When the initial uptake of Mo(CO)6 after the inhibitor hexafluoroacetylacetone (enol) (100 Pa; a full layer wherever it stays) on pristine Mo(110) compared with an amorphous Si3N4 surface carrying 4.3 NH2 and 4.3 NH groups per nm² (precursor at 10 Pa) is calculated with transition-state theory on rev-vdW-DF2//r2SCAN+rVV10 (no better than guessing on published processes) (remark: this method missed its lab check on sticking probabilities; first steps on ideal surfaces, not a film's selectivity; one patch of a glass that a learned potential made; the slab has a lower form; this approach missed its lab check on selectivity; uptake on Mo(110) is rough), the log10 uptake rate on Mo(110) minus log10 uptake rate on Si3N4 at 150 °C is -22.8, the log10 uptake rate on Mo(110) minus log10 uptake rate on Si3N4 at 250 °C is -18.8 and the log10 uptake rate on Mo(110) minus log10 uptake rate on Si3N4 at 350 °C is -16.1.